Calculated properties

[DFT (PBEsol)] tetragonal HfTiN2 (P4/mmm, No. 123), -0.8% uniaxial strain along [110]: density of states within about 0.2 eV of the Fermi level = 0.390 states/eV per atom, mean Fermi velocity = 7.691 10⁵ m/s, energy relative to the unstrained cell = 1.379 meV/atom, uniaxial stress, positive in tension = -5.144 GPa
[SCAN] cubic Fe5Mn3 (Im-3m, No. 229): density of states within about 0.2 eV of the Fermi level = 0.930 states/eV per atom, spin polarisation near the Fermi level = 40.29 %, largest spin moment on one atom = 2.340 μB
[DFT (PBEsol)] orthorhombic CoAgSnSb (Pmn2_1, No. 31), on the lattice of CoAgGaSb: density of states within about 0.2 eV of the Fermi level = 0.715 states/eV per atom
[DFT (PBEsol)] Hf2ZrTaSe8, sheet, +1% uniaxial strain in its plane, at right angles to a shortest lattice vector, other dimensions held: density of states within about 0.2 eV of the Fermi level = 0.314 states/eV per atom, energy relative to the unstrained cell = 0.873 meV/atom, uniaxial stress, positive in tension = 0.720 N/m
[DFT-LDA] orthorhombic NaAuCl2 (Amm2, No. 38), at 1 GPa: density of states within about 0.2 eV of the Fermi level = 0.104 states/eV per atom
[DFT (PBE)] cubic TiNbRu2 (Fm-3m, No. 225) (remark: doubtful): density of states within about 0.2 eV of the Fermi level = 0.896 states/eV per atom
[DFT (PBEsol)] orthorhombic PtSn4 (Ccce, No. 68) (remark: doubtful): density of states within about 0.2 eV of the Fermi level = 0.345 states/eV per atom
[DFT (PBE)] orthorhombic LiInOTe (Pmm2, No. 25): density of states within about 0.2 eV of the Fermi level = 0.261 states/eV per atom, mean Fermi velocity = 4.488 10⁵ m/s, shear modulus (Hill average) = 12.82 GPa, Young's modulus (Hill average) = 34.27 GPa, Poisson's ratio (Hill average) = 0.336, longitudinal speed of sound in a polycrystal = 3.225 km/s
[DFT (PBE)] tetragonal TlAl2CSb (P4mm, No. 99): density of states within about 0.2 eV of the Fermi level = 0.418 states/eV per atom
[MS2] tetragonal W2MoPd3Si3 (I4mm, No. 107), on the lattice of W2MoGe3Si3: density of states within about 0.2 eV of the Fermi level = 0.869 states/eV per atom
[WC] hexagonal HfNiAl (P-62m, No. 189): density of states within about 0.2 eV of the Fermi level = 0.425 states/eV per atom
[DFT (PBE)] CoCrS2Br2, sheet: density of states within about 0.2 eV of the Fermi level = 0.191 states/eV per atom, spin polarisation near the Fermi level = 28.87 %, largest spin moment on one atom = 2.578 μB
[PW91] orthorhombic HfZrNbN3 (Imm2, No. 44), +1.6% biaxial strain in the (001) plane: density of states within about 0.2 eV of the Fermi level = 0.350 states/eV per atom
[DFT-LDA] monoclinic HfPdSe4 (P2/m, No. 10), +3% biaxial strain in the (100) plane (remark: doubtful): density of states within about 0.2 eV of the Fermi level = 0.280 states/eV per atom
[DFT (PBEsol)] LiZn2 (P6/mmm): density of states within about 0.2 eV of the Fermi level = 0.262 states/eV per atom, mean Fermi velocity = 9.932 10⁵ m/s, shear modulus (Hill average) = 32.75 GPa, Young's modulus (Hill average) = 82.70 GPa, elastic constant C11 = 134.9 GPa, elastic constant C12 = 40.22 GPa
[WC] NaTl-type LiCd (Fd-3m): density of states within about 0.2 eV of the Fermi level = 0.321 states/eV per atom, mean Fermi velocity = 10.45 10⁵ m/s
[LDA (VWN)+SOC] TiSe2 (titanium diselenide), sheet, -1% biaxial strain in its plane: density of states within about 0.2 eV of the Fermi level = 0.317 states/eV per atom
[DFT (PBE)] orthorhombic HfMo (Cmmm, No. 65): density of states within about 0.2 eV of the Fermi level = 1.090 states/eV per atom, mean Fermi velocity = 5.201 10⁵ m/s
[optB88-vdW] tetragonal Fe3CoMnNi (P4mm, No. 99), +1.2% shear strain between [001] and [110] (remark: doubtful): density of states within about 0.2 eV of the Fermi level = 1.229 states/eV per atom, spin polarisation near the Fermi level = 14.67 %, largest spin moment on one atom = 2.119 μB
[DFT (PBE)] trigonal CoNiCu2 (P3m1, No. 156): density of states within about 0.2 eV of the Fermi level = 0.956 states/eV per atom, mean Fermi velocity = 3.064 10⁵ m/s, spin polarisation near the Fermi level = -64.89 %, largest spin moment on one atom = 1.663 μB
[DFT (PBE)] tetragonal CrNbN2 (P4/mmm, No. 123), +0.8% uniaxial strain along [001]: density of states within about 0.2 eV of the Fermi level = 0.451 states/eV per atom, mean Fermi velocity = 6.044 10⁵ m/s, spin polarisation near the Fermi level = -0.15 %, largest spin moment on one atom = 2.302 μB
[DFT (PBE)] rhombohedral TiAgAl2 (R3m, No. 160): density of states within about 0.2 eV of the Fermi level = 0.687 states/eV per atom, mean Fermi velocity = 2.900 10⁵ m/s, Drude plasma energy (mean over directions) = 3.581 eV, Drude plasma energy (in the basal plane) = 4.144 eV, Drude plasma energy (along c) = 2.034 eV, resistivity times mean free path, ρλ (mean over directions) = 17.35 10⁻¹⁶ Ω m²
[TPSS] orthorhombic PbH4 (Cmcm, No. 63), on the lattice of SnH4: density of states within about 0.2 eV of the Fermi level = 0.162 states/eV per atom
[r2SCAN meta-GGA] tetragonal MgAg5Cd4 (P4/mmm, No. 123), -1% biaxial strain in the (110) plane: density of states within about 0.2 eV of the Fermi level = 0.240 states/eV per atom, energy relative to the unstrained cell = 2.155 meV/atom, mean in-plane stress, positive in tension = -1.741 GPa
[DFT (PBE)] orthorhombic VPtNi (Pmmm, No. 47), +1.5% biaxial strain in the (001) plane: density of states within about 0.2 eV of the Fermi level = 0.843 states/eV per atom
[r2SCAN meta-GGA] Ti2V2Si3Pd (Pm): density of states within about 0.2 eV of the Fermi level = 0.707 states/eV per atom
[DFT (PBE)] LaCeCu2Sn2 (P-3m1), -1.5% biaxial strain in the (11-20) plane (remark: doubtful): density of states within about 0.2 eV of the Fermi level = 1.489 states/eV per atom, spin polarisation near the Fermi level = 77.36 %
[DFT (PBE)] tetragonal Sr2NbHfO6 (P4/mmm, No. 123): density of states within about 0.2 eV of the Fermi level = 0.229 states/eV per atom
[DFT (PBEsol)] rock-salt scandium arsenide: density of states within about 0.2 eV of the Fermi level = 0.138 states/eV per atom, Drude plasma energy (mean over directions) = 3.150 eV, resistivity times mean free path, ρλ (mean over directions) = 36.97 10⁻¹⁶ Ω m²
[DFT (PBE)] tetragonal YAu2 (I4/mmm, No. 139), on the lattice of ScAu2: density of states within about 0.2 eV of the Fermi level = 0.341 states/eV per atom, mean Fermi velocity = 6.662 10⁵ m/s
[vdW-DF-C09] monoclinic Co2InSb (C2/m, No. 12), -3% biaxial strain in the (100) plane: density of states within about 0.2 eV of the Fermi level = 0.885 states/eV per atom
[DFT (PBE)] trigonal RuNbP2 (P3m1, No. 156), at 6 GPa: density of states within about 0.2 eV of the Fermi level = 0.836 states/eV per atom, mean Fermi velocity = 3.535 10⁵ m/s